crystal & symmetry & case & functional & valence band maximum below the vacuum level [eV] \\
\hline
HfTiO$_{4}$ & P2$_{1}$/c & (001) surface plane, 10.4 Å film & DFT (PBE) & 6.55 \\
β-GaAlO3 & C2/m & (100) surface, 11.8 Å film & DFT (PBE) & 6.81 \\
ScGaN2 & P3m1 & (11-20) surface, 8.5 Å film & DFT (PBE) & 4.34 \\
Sc$_{2}$YN$_{3}$ & I4/mmm & (110) surface plane, 6.9 Å film & DFT (PBE) & 2.90 \\
tetragonal scheelite BiVO$_{4}$ & - & (001) surface plane, 5.8 Å film & LDA+U & 7.27 \\
CaC$_{2}$-II & - & (010) surface plane, 6.1 Å film & PBE0@PBE & 6.21 \\
SrCdZnAs$_{2}$ & P3m1 & (11$\bar{2}$0) surface plane, 8.6 Å film & HSE06@PBE & 4.29 \\
MgZnSe$_{2}$ & - & film with its surfaces parallel to the (11$\bar{2}$0) planes, about 8 Å thick, with Te for the outermost Se & PBE+U & 5.94 \\